Calculated properties

At the r²SCAN+rVV10 level, the reaction Si3H8(g) → Si2H5* + SiH3* (dissociative adsorption) at two neighbouring top atoms (bare Si and bare Si) on otherwise H-covered Si(111) (1.15 nm² cell) shows a zero-point correction to the activation barrier (from the adsorbed state) of -0.04 eV, a zero-point correction to the transition-state energy (relative to the separated reactants) of -0.03 eV, a zero-point correction to the adsorption energy before reaction of 0.01 eV and a zero-point correction to the reaction energy (from the separated reactants to the product) of 0.05 eV.